{"compound": "ZnGeAl", "space_group": "P4mm", "method": "GGA-PBEsol", "DOS within ~0.2 eV of E_F [states/eV per atom]": 0.376, "average Fermi velocity [10⁵ m/s]": 10.14}
{"compound": "PtSi3P2", "space_group": "P1", "method": "r2SCAN meta-GGA", "cell volume per atom [Å^3/atom]": 17.1}
{"compound": "SrAl2HfO6", "space_group": "R32", "method": "DFT-LDA", "remark": "doubtful: it includes the strain energy of another functional's geometry", "ΔH_f [eV per atom]": -3.54}
{"compound": "TbGaAs", "space_group": "P-6m2", "method": "GGA-PBEsol", "remark": "doubtful", "DOS within ~0.2 eV of E_F [states/eV per atom]": 3.156}
{"compound": "SiCO4", "space_group": "P4/nbm", "method": "SevenNet-l3i5 (machine-learned potential)", "cell volume per atom [Å^3/atom]": 7.2}
{"compound": "SbSeS", "space_group": "C2/m", "system": "at 0.5 gigapascals", "method": "PBE+D3(BJ)", "cell volume per atom [Å^3/atom]": 23.8}
{"compound": "Li2CdSiSe4", "space_group": "I-4", "method": "PBE+D4", "cell volume per atom [Å^3/atom]": 23.9}
{"compound": "WCo2", "space_group": "P-3m1", "method": "GGA-PBEsol", "ΔH_f [eV per atom]": 0.30}
{"compound": "CaSnTi2O6", "space_group": "Pmm2", "method": "GGA-PBEsol", "remark": "doubtful", "lattice constant c [Å]": 4.652}
{"compound": "LiScO2", "space_group": "P41212", "system": "with the lattice vectors of LiAlO2", "method": "GGA-PBEsol", "theoretical direct band gap [eV]": 4.430}
{"compound": "GaAlSb2", "space_group": "Ima2", "method": "MACE-MPA-0 (machine-learned potential)", "bulk modulus K [GPa]": 52}
{"compound": "HfTi4N5", "space_group": "R-3m", "system": "-1% (0001) biaxial strain", "method": "PET-OMAD-S (machine-learned potential)", "strain energy [meV/atom]": 2.617, "half-trace of the in-plane stress tensor (compression negative) [GPa]": -4.423}
{"compound": "Si5GeN8", "space_group": "Pm", "method": "GFN1-xTB (tight binding)", "conduction-band effective mass [m₀]": 0.88}
{"compound": "Y5N3P2", "space_group": "R-3m", "system": "with the lattice vectors of Sc5N3P2", "method": "GGA-PBE", "theoretical VBM–CBM gap [eV]": 0.00}
{"compound": "Li4YNbO6", "space_group": "C2", "method": "GGA-PBE", "theoretical VBM–CBM gap [eV]": 3.42}
{"compound": "ZrWMo4N6", "space_group": "P3m1", "system": "-1.5% uniaxial strain parallel to [1-100]", "method": "r2SCAN meta-GGA", "lattice constant a [Å]": 2.856, "lattice constant c [Å]": 17.31, "mass density [g/cm^3]": 9.996, "average distance from each atom to its closest neighbor [Å]": 2.169, "smallest first-neighbour distance of nitrogen [Å]": 2.145, "maximum distance from N to its first-shell neighbors [Å]": 2.298}